AlMe3 adsorbed on α-quartz SiO2(10-10) with 7.6 vicinal silanols per nm², molecularly adsorbed at 0.76 per nm² by ωB97M-V//r2SCAN+rVV10 (remark: the same calculation in r2SCAN+rVV10 missed its lab check; counts from the monomer, though the vapour can be largely dimers) → adsorption energy (negative if bound) -1.12 eV
trisilylamine adsorbed on hydroxylated wurtzite ZnO(10-10), with 3.0 terminal OH, 3.0 bridging OH and 3.0 H2O per nm², coverage 0.75 per nm², intact by RPBE-D3//r2SCAN+rVV10 (remark: not checked against measurements; at best metastable, as a reacted form is lower in r2SCAN+rVV10) → adsorption energy (negative if bound) -0.62 eV